Q: What does RPBE against the same mixture relaxed again give for Si4N5 (C2/m, no. 12) (compare: mixture)?
A: The ΔE_RPBE vs. competing-phase mixture is 64 meV atom⁻¹.

Task: estimate the RPBE against the same mixture relaxed again result for Si17O6N14 (P2_1, no. 4) (compare: mixture).
Answer: ΔE_RPBE vs. competing-phase mixture 27 meV atom⁻¹

Q: What does RPBE against the same mixture relaxed again give for Hf2AlN MAX phase (P63/mmc) (compare: mixture)?
A: The ΔE_RPBE vs. competing-phase mixture is 9 meV atom⁻¹.

Q: What does RPBE against the same mixture relaxed again give for Sr3Li2B26 (Cmmm, no. 65) (compare: mixture)?
A: The ΔE_RPBE vs. competing-phase mixture is 41 meV atom⁻¹.

Task: estimate the RPBE against the same mixture result for InLu2Si2 (P4/mbm, no. 127) (compare: mixture).
Answer: ΔE_RPBE vs. competing-phase mixture 62 meV atom⁻¹

Q: What does RPBE against the same mixture relaxed again give for Sc2NiGe6 (Cmmm) (compare: mixture)?
A: The ΔE_RPBE vs. competing-phase mixture is 29 meV atom⁻¹.

Q: What does RPBE against the same mixture relaxed again give for ScLuO2 (R-3m, no. 166) (compare: mixture)?
A: The ΔE_RPBE vs. competing-phase mixture is 62 meV atom⁻¹.

Q: What does RPBE against the same mixture relaxed again give for inverse spinel In2MgO4 (P4_122, no. 91) (compare: mixture)?
A: The ΔE_RPBE vs. competing-phase mixture is 4 meV atom⁻¹.